Computed values

- rhombohedral Mg2TiGeO6 in R3, No. 146: r2SCANh formation energy -2.8 eV/atom
- LiEuF3 in Pnma: DFT (r2SCAN) theoretical density 6.08 g cm⁻³, formation energy ΔEcp relative to the most competing phases 22 meV/atom, E_coh 4.98 eV/atom
- cubic VMn2Rh in Fm-3m, No. 225: DFT (PBE) formation energy -0.1 eV/atom
- Ba3Hf2ZrO9 in P-3m1: hybrid DFT (HSE06) formation energy -3.4 eV/atom
- cubic Mo7Mn in Im-3m, No. 229: DFT (r2SCAN) mean atomic volume 15 Å3/atom
- tetragonal Li2CoZrO4 in I-4m2, No. 119: r2SCAN+U theoretical density 4.84 g cm⁻³, formation energy ΔEcp relative to the most competing phases 11 meV/atom
- Sc2As in P4/nmm: DFT (PBE) mean atomic volume 20 Å3/atom
- FrCuF3 in C2/c: hybrid DFT (HSE06) mean atomic volume 20 Å3/atom